We ran PET-OMAD-S (machine-learned potential) on a neutral missing Cu atom (V_Cu) (next to 8 Cu and 4 Rh) in tetragonal RhPdCu6 in P4/mmm (pure-element reservoirs, 32-atom supercell) and found that its formation energy is 1.60 eV.
When a neutral missing Y atom (V_Y) in tetragonal CaLa9Y2 in P4/mmm (pure-element reservoirs, 24-atom supercell) is calculated with hybrid DFT (HSE06) (remark: doubtful: it includes the strain energy of another functional's geometry), the formation energy is 1.23 eV.
When a neutral N interstitial in CaAg3Ga2 in P6/mmm (36-atom cell, from the pure elements) is calculated with DFT-PBEsol, the formation energy is 0.37 eV.
We ran hybrid DFT (HSE06) on a neutral missing O atom (V_O) (site 2 of 3) in monoclinic BaZrSiO5 in C2/c (pure-element reservoirs, 32-atom supercell) and found that its formation energy is 6.27 eV.
We ran r²SCAN+rVV10 on a neutral Au-on-Pt antisite (Au_Pt) in tetragonal PtAu4 in I4/m (30-atom supercell, Pt-rich conditions) and found that its formation energy is -0.16 eV.
We ran r²SCAN+D3(BJ)-ATM on a neutral missing O atom (V_O) (site 3 of 4) in monoclinic La4RhO7 in C2/m (pure-element reservoirs, 36-atom supercell) (remark: doubtful: it includes the strain energy of another functional's geometry) and found that its formation energy is 3.19 eV.
When a neutral missing Eu atom (V_Eu) in cubic EuHg in Pm-3m (32-atom supercell, Hg-rich conditions) is calculated with MACE-MPA-0 (machine-learned potential), the formation energy is 0.58 eV.
We ran DFT (r2SCAN) on the neutral O interstitial (O_i) in rhombohedral Ti3PtSe6 in R-3 (pure-element reservoirs, 30-atom supercell) and found that its formation energy is -1.09 eV.